First-principles data

PET-OMAD-S (machine-learned potential) run on GaCdInO4 (R3m), at 7.5 GPa finished: volume = 12 Å³/atom
DFT-PBE run on PbCaS2 (R-3m) finished: volume = 25 Å³/atom